First-principles data

rhombohedral C1 Sc5 (R-3m, rhombohedral) by PET-OMAD-S (machine-learned potential) => energy of formation -0.21 eV/atom
In3NSb2 (I-4m2) by PET-MAD-S 1.6 (machine-learned potential) => energy of formation 0.08 eV/atom